First-principles data

We ran r2SCAN+rVV10 on Dy(NO3)3 (P21/c) and found that its ΔHf is -1.10 eV atom⁻¹. We ran r²SCAN on orthorhombic NbVMo3 (Cmcm) and found that its ΔHf is -0.10 eV atom⁻¹.